{"compound": "Sc4HfN4", "space_group": "I4/m", "method": "r2SCAN meta-GGA", "density [g/cm³]": 5.97, "energy above competing phases [meV/atom]": 58, "cohesive energy [eV/atom]": 6.52, "states at Fermi level [per eV per atom]": 0.26}
{"compound": "ScZr3N4", "space_group": "Pm-3m", "method": "r2SCAN meta-GGA", "density [g/cm³]": 6.55, "energy above competing phases [meV/atom]": 5, "cohesive energy [eV/atom]": 7.06, "states at Fermi level [per eV per atom]": 0.28}
{"compound": "ErNiSn4", "space_group": "Cmmm", "method": "r2SCAN meta-GGA", "shear modulus [GPa]": 38, "Young's modulus [GPa]": 97}
{"compound": "KNaTiO3", "space_group": "C2/c", "method": "r2SCAN+rVV10", "computed band gap [eV]": 4.16}